Compound  Space group  Functional  Average volume per atom [Å³ per atom]
CaMgCo2Cu2  Imm2  DFT (r2SCAN)  15.1
Ga3O4  P-1, #2  DFT (r2SCAN)  11.6
Lu2MoO5  P42/m  DFT (r2SCAN)  12.7
Sm16AsS15  Im-3m, #229  DFT (r2SCAN)  23.0